DFT results

Compound & Symmetry & System & Theory & Energy relative to the unstrained structure [meV per atom] & Stress along the uniaxial loading direction (positive for tension) [GPa] \\
\hline
PbTi3O7 & P21/m & -3% uniaxial strain along [100] & r2SCAN meta-GGA & 7.057 & -6.026 \\
Zr$_{2}$TaMn$_{3}$ & P4/mmm, tetragonal & +1.6% [001] uniaxial strain & SevenNet-l3i5 (machine-learned potential) & 1.247 & 1.537 \\